We ran r²SCAN on F at the Ge position (FGe) in zincblende Ge0.5Si0.5 (space group F-43m, cubic) and found that its r_min(F–Si), charge state q = +1 is 1.66 Å, its off-centre displacement of the F atom at charge +1 is 0.90 Å, its r_min(F–Si), charge state q = 0 is 1.66 Å, its off-centre displacement of the F atom at charge 0 is 1.00 Å, its r_min(F–Si), charge state q = -1 is 1.67 Å and its off-centre displacement of the F atom at charge -1 is 1.26 Å.

We ran HSE on F at an interstitial site (F_{i}) in B20 RuSi (remark: this charge state isn't settled) and found that its r_min(F–Si), charge state q = -1 is 1.68 Å.

When F at the N position (FN) in Si2CN4 (space group Aea2, orthorhombic) (lattice site of multiplicity 8 and Wyckoff letter b, bonded to 1 C, bond lengths averaging 1.21 Å) is calculated with r²SCAN, the r_min(F–Si), charge state q = 0 is 1.58 Å and the off-centre displacement of the F atom at charge 0 is 0.34 Å.

We ran DD-RSH-CAM on F on O's site in HfSiO4 (space group I41/amd) and found that its r_min(F–Si), charge state q = +1 is 1.66 Å, its off-centre displacement of the F atom at charge +1 is 0.16 Å, its r_min(F–Hf), charge state q = -1 is 2.05 Å and its off-centre displacement of the F atom at charge -1 is 0.16 Å.

We ran HSE on a substitutional F atom (FSi) in Si and found that its r_min(F–Si), charge state q = +1 is 1.65 Å, its off-centre displacement of the F atom at charge +1 is 0.85 Å, its r_min(F–Si), charge state q = 0 is 1.64 Å, its off-centre displacement of the F atom at charge 0 is 0.90 Å, its r_min(F–Si), charge state q = -1 is 1.65 Å and its off-centre displacement of the F atom at charge -1 is 1.22 Å.